Calculated properties

| Crystal | Symmetry | Functional | Remark | Result |
|---|---|---|---|---|
| Be2AlF7 | R-3 | r2SCAN | - | volume per atom 13 Å³ per atom |
| orthorhombic CeIrSi2 | Cmcm, No. 63 | PBE | - | net magnetization 0.0 μB/atom |
| double perovskite IrLa2O6Zn | - | r2SCAN | the magnetic order is undecided | net magnetization 0.1 μB/atom |
| Sr3Mo2O5N2 | I4/mmm | r2SCAN | - | theoretical density 5.68 g/cm³; energy relative to competing phases 52 meV/atom; cohesive energy 5.55 eV/atom; N(EF) 0.28 per eV per atom |
| NbWReC | P4/nmm | r2SCAN | - | G 191 GPa; elastic modulus 480 GPa |
| cubic Ag3GeO4 | P-43n, No. 218 | r2SCAN | - | highest magnetic moment on any atom 0.16 μ_B; saturation magnetization 0.11 T; absolute value of the spin polarization at EF 79 %; energy change from FM to the most stable non-FM ordering 11 meV per magnetic atom |
| Cs2TlSbCl6 | Fm-3m | r2SCAN+rVV10 | - | volume per atom 35 Å³ per atom |
| orthorhombic Ac2AsHO2 | Imm2, No. 44 | LDA | - | theoretical density 8.30 g/cm³ |
| tetragonal H2Mg | I41/amd, No. 141 | r2SCAN | - | net magnetization 0.0 μB/atom |
| tetragonal Al3AsCu2Se4 | I-4m2, No. 119 | r2SCAN | - | net magnetization 0.0 μB/atom |
| monoclinic Ni3O6Sc2 | C2/m, No. 12 | r2SCAN+U | - | formation energy from the elements -2.4 eV/atom |
| tetragonal CsF5Tl4 | I4/mmm, No. 139 | r2SCAN | - | calculated E_gap 3.2 eV |
| monoclinic BaCl6Cu2 | P21, No. 4 | r2SCAN+rVV10 | - | formation energy from the elements -1.5 eV/atom |
| AlO(OH) | Cmc21 | HSE06 | - | calculated direct band gap 7.27 eV |
| rhombohedral SSeW | R3m, No. 160 | r2SCANh | - | formation energy from the elements -0.8 eV/atom |
| Na3Cr4F12 | R-3 | r2SCAN+U+rVV10 | - | net magnetization 0.8 μB/atom |